Computed values

[r2SCAN] Zr2CBr2 MXene, spin-orbit: if heavy: minimum over directions of the phonon-limited resistivity ρ at 300 K (r2SCAN, with SOC correction if any) = 35.05 μΩ cm, maximum-to-minimum directional resistivity ratio from r2SCAN with any spin-orbit coupling correction = 207.60, phonon-limited resistivity at 77 K from the Ziman formula (r2SCAN, including any spin-orbit correction) = 5.56 μΩ cm, (1/ρ)(dρ/dT) of the phonon-limited resistivity at 300 K in r2SCAN with any SOC correction = 0.418 % per K, τ_Drude (300 K, r2SCAN, SOC-corrected where applicable) = 22.7 fs, plasma frequency ω_p (r²SCAN, with any spin-orbit correction) = 2.03 eV
[r2SCAN] Pd-Cu-Al compound PdCu3Al8 (Pm-3m), spin-orbit: if heavy: minimum over directions of the phonon-limited resistivity ρ at 300 K (r2SCAN, with SOC correction if any) = 6.37 μΩ cm, maximum-to-minimum directional resistivity ratio from r2SCAN with any spin-orbit coupling correction = 1.00, phonon-limited resistivity at 77 K from the Ziman formula (r2SCAN, including any spin-orbit correction) = 0.67 μΩ cm, (1/ρ)(dρ/dT) of the phonon-limited resistivity at 300 K in r2SCAN with any SOC correction = 0.396 % per K, τ_Drude (300 K, r2SCAN, SOC-corrected where applicable) = 15.1 fs, plasma frequency ω_p (r²SCAN, with any spin-orbit correction) = 7.13 eV
[r2SCAN] N1 Rh1 Ru1 Y4 Zr1 (Cc): minimum over directions of the phonon-limited resistivity ρ at 300 K (r2SCAN, with SOC correction if any) = 134.96 μΩ cm
[r2SCAN] Y4As3Se (Pm-3m), spin-orbit: if heavy: minimum over directions of the phonon-limited resistivity ρ at 300 K (r2SCAN, with SOC correction if any) = 19.09 μΩ cm, maximum-to-minimum directional resistivity ratio from r2SCAN with any spin-orbit coupling correction = 1.00, phonon-limited electrical resistivity at 77 K from the Ziman formula = 2.61 μΩ cm, (1/ρ)(dρ/dT) of the phonon-limited resistivity at 300 K in r2SCAN with any SOC correction = 0.367 % per K, τ_Drude (300 K, r2SCAN, SOC-corrected where applicable) = 18.6 fs, plasma frequency ω_p (r²SCAN, with any spin-orbit correction) = 3.71 eV
[r2SCAN] B8 Li1 O4 Sc7 (P-3m1), spin-orbit: if heavy: minimum over directions of the phonon-limited resistivity ρ at 300 K (r2SCAN, with SOC correction if any) = 32.75 μΩ cm, maximum-to-minimum directional resistivity ratio from r2SCAN with any spin-orbit coupling correction = 12.87, phonon-limited resistivity at 77 K from the Ziman formula (r2SCAN, including any spin-orbit correction) = 1.60 μΩ cm, phonon-limited temperature coefficient of resistivity α (300 K) = 0.505 % per K, τ_Drude (300 K, r2SCAN, SOC-corrected where applicable) = 14.4 fs, plasma frequency ω_p (r²SCAN, with any spin-orbit correction) = 2.68 eV
[r2SCAN] As3 Cu1 Si3 Zr3 (P4/nmm), spin-orbit: if heavy: minimum over directions of the phonon-limited resistivity ρ at 300 K (r2SCAN, with SOC correction if any) = 15.36 μΩ cm, maximum-to-minimum directional resistivity ratio from r2SCAN with any spin-orbit coupling correction = 12.92, phonon-limited resistivity at 77 K from the Ziman formula (r2SCAN, including any spin-orbit correction) = 2.68 μΩ cm, (1/ρ)(dρ/dT) of the phonon-limited resistivity at 300 K in r2SCAN with any SOC correction = 0.382 % per K, Drude scattering time τ at 300 K = 14.3 fs, unscreened plasma frequency ω_p from the r²SCAN functional = 3.93 eV
[r2SCAN] B2 N3 Ti4 (P-3m1), spin-orbit: if heavy: minimum over directions of the phonon-limited resistivity ρ at 300 K (r2SCAN, with SOC correction if any) = 25.44 μΩ cm, maximum-to-minimum directional resistivity ratio from r2SCAN with any spin-orbit coupling correction = 1.15, phonon-limited resistivity at 77 K from the Ziman formula (r2SCAN, including any spin-orbit correction) = 2.00 μΩ cm, (1/ρ)(dρ/dT) of the phonon-limited resistivity at 300 K in r2SCAN with any SOC correction = 0.441 % per K, τ_Drude (300 K, r2SCAN, SOC-corrected where applicable) = 5.6 fs, plasma frequency ω_p (r²SCAN, with any spin-orbit correction) = 5.58 eV
[r2SCAN] zirconium beryllium boride Zr3BeB5 (P-62m), spin-orbit: if heavy: minimum over directions of the phonon-limited resistivity ρ at 300 K (r2SCAN, with SOC correction if any) = 8.18 μΩ cm, maximum-to-minimum directional resistivity ratio from r2SCAN with any spin-orbit coupling correction = 1.45, phonon-limited resistivity at 77 K from the Ziman formula (r2SCAN, including any spin-orbit correction) = 0.49 μΩ cm, phonon-limited temperature coefficient of resistivity α (300 K) = 0.503 % per K, τ_Drude (300 K, r2SCAN, SOC-corrected where applicable) = 23.7 fs, plasma frequency ω_p (r²SCAN, with any spin-orbit correction) = 4.76 eV
[r2SCAN] yttrium aluminum boride YAlB4 (Cmmm), spin-orbit: if heavy: minimum over directions of the phonon-limited resistivity ρ at 300 K (r2SCAN, with SOC correction if any) = 6.28 μΩ cm, maximum-to-minimum directional resistivity ratio from r2SCAN with any spin-orbit coupling correction = 3.21, phonon-limited resistivity at 77 K from the Ziman formula (r2SCAN, including any spin-orbit correction) = 0.48 μΩ cm, phonon-limited temperature coefficient of resistivity α (300 K) = 0.544 % per K, τ_Drude (300 K, r2SCAN, SOC-corrected where applicable) = 24.4 fs, plasma frequency ω_p (r²SCAN, with any spin-orbit correction) = 4.27 eV
[r2SCAN] scandium zinc oxide Sc3ZnO (Pm-3m): minimum over directions of the phonon-limited resistivity ρ at 300 K (r2SCAN, with SOC correction if any) = 23.69 μΩ cm
[r2SCAN] N4 O1 Ti8 (P-4m2): minimum over directions of the phonon-limited resistivity ρ at 300 K (r2SCAN, with SOC correction if any) = 77.50 μΩ cm
[r2SCAN] scandium titanium nitride ScTiN2 (I4_1/amd), spin-orbit: if heavy: minimum over directions of the phonon-limited resistivity ρ at 300 K (r2SCAN, with SOC correction if any) = 21.45 μΩ cm, maximum-to-minimum directional resistivity ratio from r2SCAN with any spin-orbit coupling correction = 1.30, phonon-limited resistivity at 77 K from the Ziman formula (r2SCAN, including any spin-orbit correction) = 1.56 μΩ cm, (1/ρ)(dρ/dT) of the phonon-limited resistivity at 300 K in r2SCAN with any SOC correction = 0.453 % per K, τ_Drude (300 K, r2SCAN, SOC-corrected where applicable) = 7.0 fs, plasma frequency ω_p (r²SCAN, with any spin-orbit correction) = 5.48 eV
[r2SCAN] V2Al2C (R-3m), spin-orbit: if heavy: minimum over directions of the phonon-limited resistivity ρ at 300 K (r2SCAN, with SOC correction if any) = 19.63 μΩ cm, maximum-to-minimum directional resistivity ratio from r2SCAN with any spin-orbit coupling correction = 2.13, phonon-limited electrical resistivity at 77 K from the Ziman formula = 1.41 μΩ cm, (1/ρ)(dρ/dT) of the phonon-limited resistivity at 300 K in r2SCAN with any SOC correction = 0.444 % per K, τ_Drude (300 K, r2SCAN, SOC-corrected where applicable) = 18.4 fs, plasma frequency ω_p (r²SCAN, with any spin-orbit correction) = 3.34 eV
[r2SCAN] Co-Ni-Be compound CoNiBe2 (Fm-3m), spin-orbit: if heavy: minimum over directions of the phonon-limited resistivity ρ at 300 K (r2SCAN, with SOC correction if any) = 3.37 μΩ cm, maximum-to-minimum directional resistivity ratio from r2SCAN with any spin-orbit coupling correction = 1.00, phonon-limited resistivity at 77 K from the Ziman formula (r2SCAN, including any spin-orbit correction) = 0.25 μΩ cm, (1/ρ)(dρ/dT) of the phonon-limited resistivity at 300 K in r2SCAN with any SOC correction = 0.446 % per K, τ_Drude (300 K, r2SCAN, SOC-corrected where applicable) = 39.5 fs, plasma frequency ω_p (r²SCAN, with any spin-orbit correction) = 6.06 eV
[r2SCAN] C6 Ca3 Mg2 P4 Y1 (P3m1), spin-orbit: if heavy: minimum over directions of the phonon-limited resistivity ρ at 300 K (r2SCAN, with SOC correction if any) = 10.77 μΩ cm, maximum-to-minimum directional resistivity ratio from r2SCAN with any spin-orbit coupling correction = 230.15, phonon-limited resistivity at 77 K from the Ziman formula (r2SCAN, including any spin-orbit correction) = 1.42 μΩ cm, (1/ρ)(dρ/dT) of the phonon-limited resistivity at 300 K in r2SCAN with any SOC correction = 0.603 % per K, τ_Drude (300 K, r2SCAN, SOC-corrected where applicable) = 50.7 fs, plasma frequency ω_p (r²SCAN, with any spin-orbit correction) = 2.45 eV
[r2SCAN] C3 Ga1 In1 Ti4 Zr1 (R3m), spin-orbit: if heavy: minimum over directions of the phonon-limited resistivity ρ at 300 K (r2SCAN, with SOC correction if any) = 11.54 μΩ cm, maximum-to-minimum directional resistivity ratio from r2SCAN with any spin-orbit coupling correction = 11.29, phonon-limited resistivity at 77 K from the Ziman formula (r2SCAN, including any spin-orbit correction) = 1.84 μΩ cm, (1/ρ)(dρ/dT) of the phonon-limited resistivity at 300 K in r2SCAN with any SOC correction = 0.421 % per K, τ_Drude (300 K, r2SCAN, SOC-corrected where applicable) = 24.8 fs, plasma frequency ω_p (r²SCAN, with any spin-orbit correction) = 3.45 eV